DFT results

Formula; Symmetry; Case; Method; Remark; Result; observed
carborundum; P-6m2, No. 187; -; rev-vdW-DF2; -; "DOS near EF (about ±0.2 eV) 0.285 states/eV per atom; average Fermi velocity 10.85 10⁵ m/s; energy per atom referenced to the R3m structure 1380 meV atom⁻¹"; -
HfTi2Se5Te; -; 2D sheet, on the lattice of HfZr2Se5Te; rev-vdW-DF2; doubtful; DOS near EF (about ±0.2 eV) 0.190 states/eV per atom; -
PbSiCSe; R3m; at 2 GPa; PBE; doubtful; hole effective mass (harmonic mean over directions) 0.536 m_e; -
YMn3Co; R-3m; -; PBE; -; magnetic moment per atom 0.67 Bohr magnetons per atom; -
RuMoWTiO8; Pm, No. 6; -; PET-OMat-S (machine-learned potential); doubtful: it relaxed to a cell whose proportions differ from the given one's by over 8%; volume 11.5 A^3/atom; -
GeSiO4; Pmn21; -; PBE; -; effective mass of electrons 0.35 m_e; -
ordered Sn0.5Ge2.5N4; R-3m, No. 166; at 4 GPa; LDA; -; ΔV/V0 -1.582 %; -
t-elemental selenium; -; -1% uniaxial strain along [0001]; optB88-vdW; -; "hole effective mass (harmonic mean over directions) 0.302 m_e; E_strain 0.453 meV atom⁻¹; stress along the uniaxial loading direction (positive for tension) -0.571 GPa"; unstrained Se (trigonal, P3121): hole mass = 1.4 m_e (density-of-states)
4H-germanium; -; -2.4% biaxial strain in the (0001) plane; PET-OMat-S (machine-learned potential); -; "E_strain 12.86 meV atom⁻¹; mean biaxial stress (tension positive) -3.754 GPa"; -
ordered In0.625Al0.375P; R3m, No. 160; R3m order with 25% unlike pairs; PBEsol; -; calculated band gap 1.09 eV; -
GaAlNP; P3m1, No. 156; -1% biaxial strain in the (0001) plane; PBE; -; "E_strain 2.137 meV atom⁻¹; mean biaxial stress (tension positive) -2.237 GPa"; -
InGaO3 II; -; -; PBEsol; -; "frequency of the lowest Γ-point optical mode (negative values denote imaginary frequencies) 82.21 cm⁻¹; mean high-frequency relative permittivity 4.548; polarization-averaged long-wavelength refractive index 2.132"; -